{"formula": "Ti3V2P3", "sg": "P63/mcm", "xc": "DFT-r2SCAN", "Ti-site V_zz [×10²¹ V/m²]": -2.38, "quadrupole asymmetry parameter for titanium": 0.43, "magnitude of the Ti quadrupole coupling constant [MHz]": 14.2, "highest zero-field quadrupole resonance frequency of the Ti nuclei [MHz]": 2.99, "V-site V_zz [×10²¹ V/m²]": -2.11, "quadrupole asymmetry parameter for vanadium": 0.00}